{"compound": "Mo(110), with half a layer of O in threefold hollows (2×1)", "system": "surface Mo atom (bonded to 2 O and 10 Mo, and to Cl of the adsorbate; 1.1 Å below the adsorbate-free surface's top heavy atom; one of 2 alike) beside intact adsorbed MoCl5, coverage 0.89 per nm²", "method": "PBEsol ΔSCF on r2SCAN+rVV10 geometries", "remark": "its lab check passed, but had no case like this; partly dissociated, with a bond stretched by over 18%; at best metastable, as a reacted form is lower", "binding energy Eb of the molybdenum 3d5/2 level with respect to the Fermi energy after calibration to one experimental line [eV]": 228.28, "Mo 3d5/2 binding energy shift relative to the substrate peak [eV]": 0.39}